Compound, Symmetry, System, Method, Remark, "E_b to the dislocation (E_b > 0 attractive), E_F − E_VBM = 0.77 eV [eV]", "E_b to the dislocation (E_b > 0 attractive), E_F − E_VBM = 1.45 eV [eV]"
AlAs, F-43m, "Mg_Al substitutional defect at a 90° Shockley partial with As core, Burgers vector 1/6⟨112⟩, line along ⟨110⟩, glide plane (111), core structure: glide set, with the double-period reconstruction, one defect per 16.1 Å of line", HSE06 on r²SCAN geometries, "the same calculation in r2SCAN missed its lab check in Si; includes the potential of a charged line, which depends on the cell", 0.83, 0.83